Simulation summary

Calculations on Pt2NiAgCo8 (space group P2/m, No. 10) (uniaxially strained by -1% along [010]) with HSE06 yield a density of states N(E) averaged over approximately E_F ± 0.4 eV of 0.256 states/eV per atom, a spin polarization around the Fermi energy of -38.30 % and a maximum spin magnetic moment on a single atom of 2.230 μ_B. Calculations on Fe14CoGa (space group Cmmm) with PET-OMat-S (machine-learned potential) (remark: without LO-TO splitting) yield a highest-frequency Γ mode without LO–TO splitting of 322 cm⁻¹.